Computed values

TASK run on interstitial O near the interface of amorphous Al2O3 on amorphous InGaZnO4, 2.3 Å into the amorphous InGaZnO4 from interface 1, bonded to 2 O at charge +2, bonded to 2 Ga + 1 Zn at charge -2 (remark: one site in one model; a metastable level in HSE06; the glass itself may hold the carrier; the defect moves or rebonds away from this site; not converged with the cell's size; the same calculation in HSE06 missed its lab check) finished: E(0/-1) − EV, with EV of amorphous InGaZnO4 = 0.70 eV